First-principles data

formula & space group & functional & plasma frequency maximized over polarization directions [eV] & ħω_p,max − ħω_p,min [eV] \\
\hline
Sr2Pr5Pt7 & Cmcm & r2SCAN+rVV10 & 4.52 & 3.55 \\